{"formula": "ordered MnTe0.75Se0.25", "sg": "Pm-3m", "xc": "PBE", "remark": "not the ground state", "formation energy [eV/atom]": -0.1}